{"formula": "Ir₃Ni", "sg": "I4/mmm", "case": "(100) surface plane, 5.6 Å film", "xc": "DFT (LDA)", "work function [eV]": 5.43}
{"formula": "TaW₂S₄Se₂", "sg": "Cm", "case": "sheet, 2 layers", "xc": "DFT (LDA)", "remark": "doubtful", "work function [eV]": 5.70}
{"formula": "Ge4C", "sg": "C2/m", "case": "(110) surface, 10.8 Å film", "xc": "AM05", "remark": "doubtful", "work function [eV]": 4.23}
{"formula": "Au₂Sn", "sg": "I4/mmm", "case": "(001) surface plane, 12.7 Å film", "xc": "DFT (PBEsol)", "work function [eV]": 4.63}